Calculated properties

| formula | symmetry | system | functional | remark | result |
|---|---|---|---|---|---|
| CoTaB2 | Pnma, orthorhombic | r2SCAN cell and atomic positions, with c > a > b | LAK + Boltzmann transport with a constant mean free path | not checked against measurements | orbital MR (B ⊥ I, Bλ = 100 T nm, three-axis average) 2.9 %; orbital MR (B ⊥ I, Bλ = 1000 T nm, three-axis average) 90 %; longitudinal orbital magnetoresistance Δρ/ρ at Bℓ = 100 T nm, averaged over three axes 0.90 %; longitudinal orbital magnetoresistance Δρ/ρ at Bℓ = 1000 T nm, averaged over three axes 15 % |
| VSi2 (vanadium disilicide) | P6_222, hexagonal | (10-10) face, outer planes as cut: Si2/V/Si2/Si at depths of 0.0/0.6/1.3/1.9 Å | optB88-vdW//rev-vdW-DF2 | not checked against measurements | surface energy (at mid-range chemical potentials) 2.24 J/m2 |
| scandium-doped GaN, hexagonal BN-like polymorph with planarity enforced, 4.17% cation-site doping | - | relaxed lattice parameters and positions (zero stress), one Ga46Sc2N48 SQS, no configurational averaging | r2SCAN+rVV10 | - | average QTAIM atomic charge of Ga 1.71 e; average QTAIM atomic charge of Sc 1.90 e; average QTAIM atomic charge of N -1.71 e |
| gas-phase ion-pair formation e⁻ + ZnMe(SiCl3) → Zn(SiCl3)⁺ + CH3⁻ + e⁻ | - | - | ωB97M-V//ωB97X-D3(BJ) | not checked against measurements | Eth (thermochemical, 0 K) 10.24 eV |
| adsorbed layer of C atoms on Si-terminated Mo3Si(110) | - | cell cross-section 1.35 nm^2 | r2SCAN+rVV10//rev-vdW-DF2 | not checked against measurements; the surface itself rearranges | mean reaction energy per adsorbate for forming the adlayer from CH4(g) and H2(g), at 8.9 nm⁻² 2.20 eV; mean reaction energy per adsorbate for forming the adlayer from CH4(g) and H2(g), at 9.6 nm⁻² 2.24 eV; mean reaction energy per adsorbate for forming the adlayer from CH4(g) and H2(g), at 10.3 nm⁻² 2.27 eV; mean reaction energy per adsorbate for forming the adlayer from CH4(g) and H2(g), at 11.1 nm⁻² 2.28 eV; mean reaction energy per adsorbate for forming the adlayer from CH4(g) and H2(g), at 12.6 nm⁻² 2.37 eV |
| Ti(CH3)2* → Ti(CH3)* + CH3* on N/Ti-terminated TiN(100) | - | - | rev-vdW-DF2 | this method puts whole depositions too far uphill | ΔE_rxn (species adsorbed separately) 1.41 eV |
| OH at the mono-H-terminated Si(110) surface, one H per topmost Si | - | adsorbed without dissociation, 0.80/nm² | r2SCAN+rVV10 | a bond of the surface opens | shortest O(adsorbate)-Si(surface) bond length 1.67 Å; largest change in d(O–H) from the free to the adsorbed molecule -0.009 Å |
| chain-C6 adsorbed on Ir(111) | - | chain-C6: a chain of bare carbon atoms | optB88-vdW//rev-vdW-DF2 | the same calculation in rev-vdW-DF2 missed its lab check | formation energy relative to CH4(g) and H2(g) 10.31 eV |